crystal, case, theory, interatomic C-La distance in the activated complex (bond made by the reaction) [Å], interatomic Al-F distance in the activated complex (bond made by the reaction) [Å], interatomic Al-C distance in the activated complex (bond cleaved by the reaction) [Å], "F-La distance at the transition state, a bond that the reaction breaks, shorter of two [Å]", "r‡(F-La), longer of two cleaved bonds [Å]", ν_imag of the transition state (lower bound) [cm-1]
(0001) surface of LaF3, "ligand transfer F* + Al(CH3)3 → CH3* + AlF(CH3)2, which hands CH3 to a top La atom (originally bonded to 9 F; already with 1 CH3 in place of as many F), in-plane supercell area: 1.33 nm2", r2SCAN+rVV10, 2.65, 1.77, 2.77, 2.53, 2.57, 188